## Pb3Ni (Pnma)
r2SCAN results
mean atomic volume: 25.7 Å³ per atom

## TaSnS3 (P1)
r2SCAN+rVV10 results
mean atomic volume: 20.9 Å³ per atom

## Sc3Ti2B4C2H2 (R-3m)
r2SCAN results
mean atomic volume: 9.8 Å³ per atom

## Ni16TlGe15 (Pm)
r2SCAN results
mean atomic volume: 13.6 Å³ per atom

## Pt6ReGe (Fm-3m)
r2SCAN results
mean atomic volume: 15.2 Å³ per atom

## Sc8Ag4Ga3Sn (Pm-3m)
r2SCAN results
mean atomic volume: 19.9 Å³ per atom

## CoThC2 (Amm2)
r2SCAN results
mean atomic volume: 13.1 Å³ per atom

## Zr3Te4 (P6_3/m)
r2SCAN+rVV10 results
mean atomic volume: 30.0 Å³ per atom

## Ca10CoCr9O38(O2) (P1)
r2SCAN+U results
mean atomic volume: 13.7 Å³ per atom

## AlBiSr2O6 (P2_1/c)
r2SCAN results
mean atomic volume: 12.5 Å³ per atom

## AlF2 (Imma)
r2SCAN results
mean atomic volume: 13.7 Å³ per atom

## Mo2TaN4 (P6_3/mmc)
r2SCAN results
mean atomic volume: 11.2 Å³ per atom

## Co2SiP (P21/c)
r2SCAN results
mean atomic volume: 11.3 Å³ per atom

## BiSbO3 (P2_1/c)
r2SCAN results
mean atomic volume: 16.7 Å³ per atom

## LiY2I3 (I4/mmm)
r2SCAN results
mean atomic volume: 32.6 Å³ per atom

## Fe6Sb3As (P6_3/m)
r2SCAN results
mean atomic volume: 17.4 Å³ per atom